Simulation summary

PtCuGaMg (space group F4̄3m) was studied in mBEEF, where its E_f equals -0.58 eV atom⁻¹. CrSe (space group P63/mmc) was studied in MS0, where its E_f equals -0.47 eV atom⁻¹. Mg₂AgAlS₄ (space group Aem2) was studied in HSE06, where its E_f equals -1.20 eV atom⁻¹. Ti₅Ta (space group Amm2) was studied in PBEsol, where its E_f equals 0.06 eV atom⁻¹. Ru₇Si₂O₁₂ (space group C2/c) was studied in vdW-DF-cx (remark: doubtful: it includes the strain energy of another functional's geometry), where its E_f equals -0.97 eV atom⁻¹. Within LDA, Zr₂SiC (space group P6₃/mmc) is found to have an E_f of -0.86 eV atom⁻¹. TiRhPdGa (space group F4̄3m) was studied in WC (remark: doubtful: it includes the strain energy of another functional's geometry), where its E_f equals -0.74 eV atom⁻¹. La₄BiTe₃ (space group Cmmm) was studied in r2SCAN+SOC (remark: doubtful: it includes the strain energy of another functional's geometry), where its E_f equals -1.71 eV atom⁻¹. Within r2SCAN+D3(BJ), Hf2Ta2SSe7 (space group P3m1) is found to have an E_f of -1.24 eV atom⁻¹. Within LAK, SrGa₄Ge₃ (space group P4/mmm) (remark: doubtful: it includes the strain energy of another functional's geometry) is found to have an E_f of -0.02 eV atom⁻¹. CSi₅ (space group C222) was studied in MACE-MPA-0 (machine-learned potential), where its E_f equals 0.18 eV atom⁻¹. Within PBEsol, PtAu₂Ni₄ (space group Cmmm) is found to have an E_f of 0.07 eV atom⁻¹. Within PBEsol, TaCu₃ (space group Pmmn) is found to have an E_f of 0.10 eV atom⁻¹. CoAu5Ga2Bi2 (space group P3m1) was studied in PET-OMat-S (machine-learned potential), where its E_f equals 0.03 eV atom⁻¹. SnPt₂Se₆ (space group C2/m) was studied in r2SCAN+D3(BJ), where its E_f equals -0.46 eV atom⁻¹. Within MS2, C₁₂H₁₈Cd₂Cl₄N₆Se₂ (space group P1̄) (remark: doubtful: it includes the strain energy of another functional's geometry) is found to have an E_f of -0.22 eV atom⁻¹. Within SG4, Sr₂Pd₂Ag (space group Immm) is found to have an E_f of -0.45 eV atom⁻¹. Sr₂PdLiAs₂ (space group P6̄m2) was studied in r²SCAN, where its E_f equals -1.14 eV atom⁻¹. Within PET-OMat-S (machine-learned potential), Zr8Zn2GaPd (space group P422) is found to have an E_f of -0.31 eV atom⁻¹. Ni₅Ge (space group C2/m) was studied in r²SCAN, where its E_f equals -0.13 eV atom⁻¹. BaAu2Si (space group R3m) was studied in MACE-MPA-0 (machine-learned potential), where its E_f equals -0.41 eV atom⁻¹. RbTlZn₂P₂ (space group P3̄m1) was studied in PET-OMat-S (machine-learned potential), where its E_f equals -0.26 eV atom⁻¹. Sr₂PbS₃ (space group Immm) was studied in WC, where its E_f equals -1.79 eV atom⁻¹. Sc₂NiSi₄ (space group Ibam) was studied in SevenNet-l3i5 (machine-learned potential), where its E_f equals -0.47 eV atom⁻¹. Cd₆MnTe₇ (space group R3m) was studied in PBEsol, where its E_f equals -0.30 eV atom⁻¹. FeCo3B2 (space group Fmm2) was studied in RPA@PBEsol (remark: doubtful: it includes the strain energy of another functional's geometry), where its E_f equals -0.19 eV atom⁻¹. Within LDA, ZrSi₄C₃Ge₂ (space group Imm2) is found to have an E_f of 0.08 eV atom⁻¹. MnPdTe (space group R3m) was studied in LDA (remark: doubtful: it includes the strain energy of another functional's geometry), where its E_f equals 0.03 eV atom⁻¹. Within PBEsol, Cr₂In₂C (space group P6₃/mmc) is found to have an E_f of 0.01 eV atom⁻¹. Within PET-OMat-S (machine-learned potential), TaNiP (space group Pnma) is found to have an E_f of -0.78 eV atom⁻¹. Within r²SCAN, Mn₄PdNi (space group Amm2) is found to have an E_f of 0.42 eV atom⁻¹. Within r²SCAN, Ba₂CaScTi₂O₉ (space group P3̄m1) is found to have an E_f of -3.28 eV atom⁻¹.